First-principles data

Crystal & Case & Theory & Calculated thin-slab band gap including surface states before the reaction [eV] & Slab HOMO energy vs. vacuum before reaction [eV] & Vacuum-referenced LUMO level of the slab prior to the reaction [eV] & Calculated band gap of the thin slab at the transition state (surface states included) [eV] & Calculated post-reaction bandgap of the thin slab with surface states included and any volatile product desorbed [eV] & Slab HOMO energy vs. vacuum after reaction (any gas-phase product removed) [eV] \\
\hline
SiO$_{2}$(101) (α-cristobalite, 4.9 single silanols/nm²) & reaction O-Ti(OtBu)3* + H2O → O-Ti(OH)(OtBu)2* + tBuOH (co-reactant's ligand exchange; following O-H* + Ti(OtBu)4 → O-Ti(OtBu)3* + tBuOH; the grafted Ti is bonded to one O of the surface), slab area 1.63 nm² per cell & HSE06-D3(BJ)//r2SCAN+rVV10 & 5.80 & -7.38 & -1.58 & 5.26 & 5.85 & -7.65 \\